Calculated properties

1. Ta3C2 (P63mc): r2SCAN density 14.76 g/cm³, energy above the lowest-energy combination of other phases 50 meV atom⁻¹, cohesive energy of the solid 8.48 eV atom⁻¹, total DOS at the Fermi energy 0.36 per eV per atom
2. Mg3ZnTe4 (I-42m): HSE06 calculated minimum direct band gap 2.98 eV, calculated electronic band gap Eg with SOC included 2.69 eV
3. triclinic Mo₃CaS₄ (P1̄), neutral V_S defect: r2SCAN vacancy-induced change in total magnetic moment 0.00 μ_B
4. orthorhombic TaO₅P (Pnma): r2SCAN heat of formation -2.8 eV atom⁻¹
5. hexagonal Fe₂Zr₂GeSi (P6̄): r2SCAN density 6.95 g/cm³, energy above the lowest-energy combination of other phases 23 meV atom⁻¹, cohesive energy of the solid 5.51 eV atom⁻¹, total DOS at the Fermi energy 0.39 per eV per atom
6. triclinic Ti₂BaK₃Cs₅O₉ (P1̄): r2SCAN density 4.20 g/cm³, cohesive energy of the solid 4.40 eV atom⁻¹
7. orthorhombic Mo₂NbCrO₁₀ (Pmn2₁): r2SCAN+U heat of formation -2.3 eV atom⁻¹
8. hexagonal InSc₂Na₂RbO₆ (P6₃/mmc): HSE06 atomic volume 13 Å^3/atom
9. tetragonal GeS₂ (I4̄2d): DD-RSH-CAM with spin-orbit coupling calculated energy band gap 7.9 eV [measured: GeS2 (amorphous): optical gap 3.07 eV (298 K, Tauc gap)]
10. monoclinic In₂BeBa₂Se₆ (Cc): r2SCAN+rVV10 net spin moment 0.0 μB/atom
11. monoclinic Hf₃UC₄ (C2/m): r2SCAN calculated energy band gap 0.0 eV
12. tetragonal V₃MgO₄ (I4/mmm), neutral v_V defect: r2SCAN+U vacancy-induced change in total magnetic moment 2.03 μ_B